Computed values

cubic GaN, doped with 10^16.2 cm⁻³ Mg, grown at 1400 °C with anion share 1 and 10^0 bar of hydrogen, annealed at 800 °C by VASP (PBEsol with hybrid band edges) (remark: hydrogen from H2 or its compound with the anion, whichever gives it the lower chemical potential) -> acceptor level 0.127 eV
lithium-doped CuInSe2 containing 30 mol% CuGaSe2, with a dopant concentration of 10^19 cm⁻³, grown at 650 °C with anion and copper shares of 1 and 0.75 respectively by our DFT code (r²SCAN) -> acceptor level 0.0393 eV
CuI (dopant: Zn, doping density: 10^15.1/cm³, growth: 350 °C at anion share 1) by HSE (33% exact exchange) with PBEsol spin-orbit shift -> acceptor level 0.150 eV
germanium doped with 10^20.5 gallium atoms/cm³ and 10^20.15 antimony atoms/cm³ at a growth temperature of 900 °C by VASP (PBEsol) -> acceptor level 0.00790 eV, log10 of the solubility per cm³ 21.02
magnesium-doped GaN containing 48 mol% AlN, with a dopant concentration of 10^15 cm⁻³, after growth in 10^0 bar of hydrogen at 1400 °C and anion share 1 followed by annealing at 900 °C by VASP (PBEsol with hybrid band edges) (remark: hydrogen from H2 or its compound with the anion, whichever gives it the lower chemical potential) -> acceptor level 0.860 eV
SnSe, doped with 10^18.9 cm⁻³ Na, grown at 400 °C with anion share 1 by HSE (33% exact exchange) with charged-cell correction -> acceptor level 0.00300 eV
AlAs with a GaAs content of 45% and beryllium doping of 10^18.5 cm⁻³, for a growth temperature of 700 °C and an anion share of 0.5 by HSE (33% exact exchange) with Kumagai-Oba correction -> acceptor level 0.0432 eV
GaAs (dopant: Be, doping density: 10^18.36/cm³, growth: 500 °C at anion share 0.57) by HSE (33% exact exchange) with PBEsol spin-orbit shift -> acceptor level 0.0205 eV